Computed values

Be-doped InP (10^18.35 cm⁻³) grown at 1000 °C with an anion share of 0.7 by our DFT code (r2SCAN) (remark: in holes, at the solubility limit) => log10 of the doping limit per cubic centimeter 18.54
GaAs, doped with 10^15.5 cm⁻³ Be, grown at 600 °C with anion share 0.5 by VASP (PBEsol) (remark: in holes, at the solubility limit) => log10 of the doping limit per cubic centimeter 20.48
Be-doped GaP (10^18.95 cm⁻³) grown at 1000 °C with an anion share of 0.45 by our DFT code (r2SCAN) (remark: in holes, at the solubility limit) => log10 of the doping limit per cubic centimeter 20.29
Ge with 50% Si, doped with 10^17.9 cm⁻³ Ga, grown at 750 °C by our DFT code (r2SCAN) (remark: in holes, at the solubility limit) => log10 of the doping limit per cubic centimeter 20.54